{"compound": "RhAl", "space_group": "Pm-3m", "system": "W on Rh's site", "method": "RPBE", "remark": "not checked against measurements", "formation energy relative to that of W's most stable site (extreme Rh-rich limit, where a native defect costs no energy) [eV]": 0.96, "formation energy relative to that of W's most stable site (extreme Al-rich limit, where a native defect costs no energy) [eV]": 0.00, "formation energy relative to that of W's most stable site (chemical potentials midway between their two extremes) [eV]": 0.00}
{"compound": "Al3Nb", "space_group": "I4/mmm", "system": "W on Nb's site, D022 structure", "method": "DFT (r2SCAN)", "remark": "not checked against measurements", "formation energy relative to that of W's most stable site (extreme Al-rich limit, where a native defect costs no energy) [eV]": 0.00, "formation energy relative to that of W's most stable site (extreme Nb-rich limit, where a native defect costs no energy) [eV]": 0.02, "formation energy relative to that of W's most stable site (chemical potentials midway between their two extremes) [eV]": 0.00}
{"compound": "PtSi", "space_group": "Pnma, no. 62", "system": "W-for-Pt substitution", "method": "RPBE", "remark": "not checked against measurements; the crystal distorts easily, so it may depend on the cell", "formation energy relative to that of W's most stable site (extreme Pt-rich limit, where a native defect costs no energy) [eV]": 0.00, "formation energy relative to that of W's most stable site (extreme Si-rich limit, where a native defect costs no energy) [eV]": 0.00, "formation energy relative to that of W's most stable site (chemical potentials midway between their two extremes) [eV]": 0.00}
{"compound": "NiSi", "space_group": "Pnma, no. 62", "system": "W-for-Si substitution", "method": "DFT (r2SCAN)", "remark": "not checked against measurements", "formation energy relative to that of W's most stable site (extreme Ni-rich limit, where a native defect costs no energy) [eV]": 0.00, "formation energy relative to that of W's most stable site (extreme Si-rich limit, where a native defect costs no energy) [eV]": 4.19, "formation energy relative to that of W's most stable site (chemical potentials midway between their two extremes) [eV]": 2.09}
{"compound": "Ni2Al3", "space_group": "P-3m1, no. 164", "system": "W-for-Ni substitution", "method": "DFT-PBEsol", "remark": "not checked against measurements", "formation energy relative to that of W's most stable site (extreme Ni-rich limit, where a native defect costs no energy) [eV]": 1.82, "formation energy relative to that of W's most stable site (extreme Al-rich limit, where a native defect costs no energy) [eV]": 0.90, "formation energy relative to that of W's most stable site (chemical potentials midway between their two extremes) [eV]": 1.36}
{"compound": "Al3Ti", "space_group": "I4/mmm, no. 139", "system": "W-for-Ti substitution, D022 structure", "method": "RPBE", "remark": "not checked against measurements", "formation energy relative to that of W's most stable site (extreme Al-rich limit, where a native defect costs no energy) [eV]": 0.00, "formation energy relative to that of W's most stable site (extreme Ti-rich limit, where a native defect costs no energy) [eV]": 0.00, "formation energy relative to that of W's most stable site (chemical potentials midway between their two extremes) [eV]": 0.00}
{"compound": "MoSi2", "space_group": "I4/mmm", "system": "W on Si's site", "method": "DFT (r2SCAN)", "remark": "not checked against measurements", "formation energy relative to that of W's most stable site (extreme Mo-rich limit, where a native defect costs no energy) [eV]": 0.00, "formation energy relative to that of W's most stable site (extreme Si-rich limit, where a native defect costs no energy) [eV]": 8.54, "formation energy relative to that of W's most stable site (chemical potentials midway between their two extremes) [eV]": 4.12}
{"compound": "TiSi2", "space_group": "Fddd, no. 70", "system": "W-for-Si substitution, with a the shortest axis and c the longest", "method": "DFT-PBEsol", "remark": "not checked against measurements", "formation energy relative to that of W's most stable site (extreme Ti-rich limit, where a native defect costs no energy) [eV]": 0.57, "formation energy relative to that of W's most stable site (extreme Si-rich limit, where a native defect costs no energy) [eV]": 5.86, "formation energy relative to that of W's most stable site (chemical potentials midway between their two extremes) [eV]": 3.21}